Computed values

We ran WC on the point defect Y(Sr) (next to 2 Mg and 5 Zn) in orthorhombic ordered SrMg0.25Zn0.75 [Pmm2] (1 of 16 replaced) and found that its density of states N(E) averaged over approximately E_F ± 0.4 eV is 0.847 states/eV per atom.
We ran LDA on monoclinic BaCaCoN2 [C2/m] and found that its density of states N(E) averaged over approximately E_F ± 0.4 eV is 0.632 states/eV per atom, its near-E_F spin polarization is -27.50 % and its maximum local spin moment is 0.651 μ_B.
When Ni substituting for Si (site 3 of 3) in Pd4GeSi3 [Pm] (1 in 12) is calculated with HSE06 (remark: doubtful: the average over energy may be far from the value at the Fermi level itself, and can even change the other way), the density of states N(E) averaged over approximately E_F ± 0.4 eV is 0.203 states/eV per atom.
When the point defect Se(Sb) (next to 4 In and 2 Sb) in orthorhombic ordered In0.4Ga0.6Sb [F222] (1 of 15 replaced) is calculated with N12, the density of states N(E) averaged over approximately E_F ± 0.4 eV is 0.418 states/eV per atom.
When the point defect Ga(i)⁰ in rhombohedral InGa4AsSb4 [R3m] (30 atoms per supercell) is calculated with HSE12s, the density of states N(E) averaged over approximately E_F ± 0.4 eV is 0.157 states/eV per atom.
We ran HSE06 on the point defect Mn(Rh) in tetragonal La2IrRhP2O2 [P-4m2] (1 of 4 replaced) and found that its density of states N(E) averaged over approximately E_F ± 0.4 eV is 0.175 states/eV per atom.
We ran MS-B86bl on Fe substituting for Pd in PdIn [Pm-3m] (1 in 16) and found that its density of states N(E) averaged over approximately E_F ± 0.4 eV is 0.348 states/eV per atom, its near-E_F spin polarization is -4.31 % and its maximum local spin moment is 2.324 μ_B.
We ran r2SCAN on a neutral Pd vacancy in BaPd4BiP2 [P4/mmm] (32-atom cell) and found that its density of states N(E) averaged over approximately E_F ± 0.4 eV is 0.526 states/eV per atom.
We ran PBEsol on Pb substituting for Al (site 2 of 6) in AgCu3Al6 [P3m1] (1 in 18) and found that its density of states N(E) averaged over approximately E_F ± 0.4 eV is 0.308 states/eV per atom.
We ran MS0 on In substituting for Ge in Pt4GeSi [P4/mmm] (1 in 4) and found that its density of states N(E) averaged over approximately E_F ± 0.4 eV is 0.290 states/eV per atom.
We ran r2SCAN+rVV10+SOC on monoclinic Ta6NbN7 [Pm] and found that its density of states N(E) averaged over approximately E_F ± 0.4 eV is 0.039 states/eV per atom.
We ran LDA on Li substituting for Mo in gamma-MoC [P-6m2] (1 in 18) and found that its density of states N(E) averaged over approximately E_F ± 0.4 eV is 0.314 states/eV per atom.
We ran optB88-vdW on tetragonal SrPdSi3 [I4mm] and found that its density of states N(E) averaged over approximately E_F ± 0.4 eV is 0.325 states/eV per atom.
We ran HSE06 on Sn7Ge2Si7 [P2] and found that its density of states N(E) averaged over approximately E_F ± 0.4 eV is 0.014 states/eV per atom.
When the point defect V(Se)⁰ (next to 2 Sb and 1 Ti) in a sheet of TiSbSe4 (36 atoms per supercell) is calculated with HISS, the density of states N(E) averaged over approximately E_F ± 0.4 eV is 0.181 states/eV per atom.
When trigonal Hf2Zr2NbS10 [P3m1] is calculated with r2SCAN+rVV10, the density of states N(E) averaged over approximately E_F ± 0.4 eV is 0.203 states/eV per atom.
When the point defect Ag(Sc) in NiAs-type scandium monotelluride (1 of 18 replaced) is calculated with PBEsol, the density of states N(E) averaged over approximately E_F ± 0.4 eV is 0.744 states/eV per atom.
When tetragonal Ag2In [I41/amd] is calculated with HSE06, the density of states N(E) averaged over approximately E_F ± 0.4 eV is 0.256 states/eV per atom.
When the point defect In(Ru) (site 1 of 2) in orthorhombic Ba4Ru3O10 [Cmce] (1 of 6 replaced) is calculated with PBEsol, the density of states N(E) averaged over approximately E_F ± 0.4 eV is 0.453 states/eV per atom, the near-E_F spin polarization is 1.44 % and the maximum local spin moment is 1.048 μ_B.
When hexagonal TiNb2Zn6 [P6/mmm] is calculated with OFR2, the density of states N(E) averaged over approximately E_F ± 0.4 eV is 0.575 states/eV per atom.
We ran GAM on tetragonal Sc5CSe4 [I4/m] and found that its density of states N(E) averaged over approximately E_F ± 0.4 eV is 0.487 states/eV per atom.
We ran mBEEF on Sc2Co3Al [R-3m] and found that its density of states N(E) averaged over approximately E_F ± 0.4 eV is 1.080 states/eV per atom.
We ran rev-vdW-DF2 on monoclinic Pt5PdTe6S6 [Cm] and found that its density of states N(E) averaged over approximately E_F ± 0.4 eV is 0.293 states/eV per atom and its alloy formation enthalpy from the C2/m parent compounds Pt5PdS12 and Pt5PdTe12 is 47.95 meV per atom.
When tetragonal V2MoFe [P4/mmm] is calculated with r2SCAN, the density of states N(E) averaged over approximately E_F ± 0.4 eV is 0.712 states/eV per atom.
When Ta substituting for Y (next to 3 N) in Y8CN3 [R-3m] (1 in 32) is calculated with r2SCAN, the density of states N(E) averaged over approximately E_F ± 0.4 eV is 0.686 states/eV per atom.
When the point defect V(Rh)⁰ (site 1 of 2) in orthorhombic Ta2Rh3 [Fdd2] (30 atoms per supercell) is calculated with r2SCAN, the density of states N(E) averaged over approximately E_F ± 0.4 eV is 0.640 states/eV per atom.
When orthorhombic ZrNb7Ni [Imm2] is calculated with r2SCAN+rVV10, the density of states N(E) averaged over approximately E_F ± 0.4 eV is 1.020 states/eV per atom.
When the point defect N(C) in trigonal Mo2PtC [P-3m1] (1 of 9 replaced) is calculated with HSE06, the density of states N(E) averaged over approximately E_F ± 0.4 eV is 0.520 states/eV per atom.
We ran HSE06 on Sn substituting for Al in Co2FeAl [Fm-3m] (1 in 8) (remark: doubtful) and found that its density of states N(E) averaged over approximately E_F ± 0.4 eV is 0.354 states/eV per atom and its near-E_F spin polarization is -25.00 %.
We ran r2SCAN+SOC on Mg2LaSi2 [P4/mmm] and found that its density of states N(E) averaged over approximately E_F ± 0.4 eV is 0.318 states/eV per atom.
When the point defect Si(Cu) in infinite-layer SrCuO2 (12.5% Si-doped) is calculated with MVS, the density of states N(E) averaged over approximately E_F ± 0.4 eV is 0.319 states/eV per atom.
We ran r2SCAN on the point defect Ti(In) (11-fold site) in trigonal Pd2In3 [P-3m1] (5.56% Ti-doped) and found that its density of states N(E) averaged over approximately E_F ± 0.4 eV is 0.323 states/eV per atom.